Simulation summary

| Compound | System | Theory | Remark | Result |
|---|---|---|---|---|
| NH₃-assisted oxidation by H₂O₂ in water of the Ge-Si bond in a GeH₃-SiH₃ cluster representing SiGe | 3 further explicit waters, etchant at 1 mol/L, its parts already together, multistep oxidation | r2SCAN-D4/SMD//B3LYP-D4 | this method missed its lab check | ΔG_RC relative to isolated reactants (T = 25 °C) 28.6 kJ mol⁻¹; Gibbs free energy of the first transition state (Si-O bond formation) relative to the separated reactants at 25 °C 54.0 kJ mol⁻¹; Gibbs free energy of the intermediate (bond intact) relative to the separated reactants at 25 °C 47.7 kJ mol⁻¹; Gibbs energy of the second transition state relative to the separated reactants (Ge-O forms, Ge-Si breaks, O-O breaks and H transfer, 25 °C) 47.7 kJ/mol; product-complex free energy at 25 °C, referenced to the free reactants -396.9 kJ mol⁻¹ |
| the aqueous cleavage of the Si-Si bond of Si(SiH3)F2-SiH3 (a cluster model of silicon) by OH⁻ | 1 further explicit water, etchant at 1 mol/L, associative path | ωB97M-V/C-PCM//B3LYP-D4 | this method missed its lab check; with so few waters the separated reactants lie too high, so the etchant seems too reactive | ΔG_RC relative to isolated reactants (T = 25 °C) 32.6 kJ mol⁻¹; ΔG_IM relative to the sum of the isolated reactants (adduct intermediate, T = 25 °C) -101.9 kJ mol⁻¹; free energy of the second transition state (Si–Si bond breaking with hydrogen transfer) with respect to the isolated reactants at 25 °C -69.3 kJ mol⁻¹; product-complex free energy at 25 °C, referenced to the free reactants -214.4 kJ mol⁻¹ |
| the aqueous oxidation of the Si-Ge bond of SiH3-GeH3 (a cluster model of SiGe) by ClO⁻ | 3 further explicit waters, etchant at 1 mol/L, one-step oxidation | r2SCAN-D4/SMD//B3LYP-D4 | this method missed its lab check | ΔG_RC relative to isolated reactants (T = 25 °C) 26.3 kJ mol⁻¹; Gibbs energy of the transition state relative to the separated reactants (Si-O forms, Ge-O forms, Si-Ge breaks and O-Cl breaks, 25 °C) 31.8 kJ/mol; product-complex free energy at 25 °C, referenced to the free reactants -373.0 kJ mol⁻¹ |
| aqueous-phase Si–H scission of SiH(OH)₂-H by the HF₂⁻ ion | 3 further explicit waters, etchant at 1 mol/L, associative path | ωB97M-V/SMD//B3LYP-D4 | this method missed its lab check | ΔG_RC relative to isolated reactants (T = 25 °C) 8.4 kJ mol⁻¹; Gibbs free energy of the first transition state (Si-F bond formation) relative to the separated reactants at 25 °C 38.5 kJ mol⁻¹; ΔG_IM relative to the sum of the isolated reactants (adduct intermediate, T = 25 °C) 21.7 kJ mol⁻¹; free energy of the second transition state (Si–H bond breaking and hydrogen transfer) with respect to the isolated reactants at 25 °C 53.4 kJ mol⁻¹; product-complex free energy at 25 °C, referenced to the free reactants -89.4 kJ mol⁻¹ |
| the aqueous cleavage of the Si-N bond of Si(CH3)3-NHSiH3 (a cluster model of SiCN) by HF with H3PO4 | 3 further explicit waters, etchant at 1 mol/L, its parts already together, direct path with no adduct | PBE0-D3(BJ)/SMD//B3LYP-D4 | this method missed its lab check | ΔG_RC relative to isolated reactants (T = 25 °C) -3.4 kJ mol⁻¹; free-energy barrier from the separated reactants for Si–F bond formation and Si–N bond cleavage with hydrogen transfer at 25 °C 36.3 kJ mol⁻¹; product-complex free energy at 25 °C, referenced to the free reactants -46.5 kJ mol⁻¹ |
| the aqueous cleavage of the Ge-Ge bond of Ge(GeH3)(OH)2-GeH3 (a cluster model of germanium) by F⁻ | 6 further explicit waters, etchant at 1 mol/L, associative path | PBE0-D3(BJ)/SMD//B3LYP-D4 | this method missed its lab check | ΔG_RC relative to isolated reactants (T = 25 °C) 4.6 kJ mol⁻¹; Gibbs free energy of the first transition state (Ge-F bond formation) relative to the separated reactants at 25 °C 39.8 kJ mol⁻¹; G(first intermediate, adduct) − G(separated reactants) at 25 °C 36.9 kJ mol⁻¹; Gibbs free energy of TS2 (Ge–Ge bond cleavage) relative to the separated reactants at 25 °C 103.9 kJ mol⁻¹; Gibbs free energy change at 25 °C from the separated reactants to the second intermediate, with the bond broken and a new group bonded to the central atom 90.1 kJ mol⁻¹; G(TS3, H transfer) − G(isolated reactants) at 25 °C 101.7 kJ mol⁻¹ |
| H₃PO₄-mediated Ga–N bond scission in the GaN model cluster Ga(OH)₂(H₂O)-NH₂ in water | 3 further explicit waters, etchant at 1 mol/L, a path on which the metal first binds the new group | ωB97M-V/C-PCM//B3LYP-D4 | this method missed its lab check; includes the metal's uptake of water; the metal may hold too few waters | ΔG_RC relative to isolated reactants (T = 25 °C) 0.8 kJ mol⁻¹; Gibbs free energy of the first transition state (Ga-O bond formation) relative to the separated reactants at 25 °C 7.0 kJ mol⁻¹ |
| rupture of the Ti–O linkage of Ti(OSiH₃)₂(OH)–OSiH₃ (a molecular model of titanium silicate) on reaction with HF in water | 3 further explicit waters, etchant at 1 mol/L, a path on which the metal first binds the new group | ωB97M-V/SMD//B3LYP-D4 | this method missed its lab check; includes the metal's uptake of water; the metal may hold too few waters; forms with a further bridge, which can be much lower, were left out | ΔG_RC relative to isolated reactants (T = 25 °C) 4.4 kJ mol⁻¹; ΔG_TS1 referenced to the separate reactants (Ti–F bond making and H transfer, T = 25 °C) 31.8 kJ mol⁻¹; free energy of intermediate 1 (bond not yet cleaved, new ligand other than water bound to the metal) at 25 °C with respect to the separated reactants -33.3 kJ mol⁻¹; ΔG‡(TS2, H transfer) measured from the separated reactants at 25 °C 15.0 kJ mol⁻¹; G_rel of intermediate 2 after coordination of a new non-water ligand to the metal and before bond cleavage (25 °C, reference: separated reactants) -8.2 kJ mol⁻¹; G(TS3, Ti-O breaking) − ΣG(isolated reactants) at 25 °C 18.5 kJ mol⁻¹ |